{"compound": "Hg4PtCl2", "space_group": "I4/mcm, tetragonal", "method": "r2SCAN+D3", "density [g/cm³]": 11.50, "energy relative to the most stable decomposition products [meV per atom]": 190, "density of states at the Fermi energy [per eV per atom]": 0.50}
{"compound": "Pd6Cs3Se8", "space_group": "Amm2, orthorhombic", "method": "r²SCAN", "volume [Å^3/atom]": 30.9}
{"compound": "AgKO2", "space_group": "C2/m, monoclinic", "method": "r2SCAN+rVV10", "ΔEf [eV/atom]": -0.81}
{"compound": "TiMnSi", "space_group": "P-62m", "method": "r²SCAN", "bulk modulus K [GPa]": 124}
{"compound": "RbBiHf2O6", "space_group": "Pmm2", "method": "HSEsol", "ΔEf [eV/atom]": -2.76}
{"compound": "AlNaS2", "space_group": "I-4m2, tetragonal", "method": "r2SCANh", "volume [Å^3/atom]": 20.2}
{"compound": "MoAl3O6", "space_group": "R3, rhombohedral", "method": "r2SCAN+U", "volume [Å^3/atom]": 9.4}
{"compound": "Th2RhAuBi2", "space_group": "P-4m2", "method": "r2SCAN+D4", "magnetization M [μB/atom]": 0.00}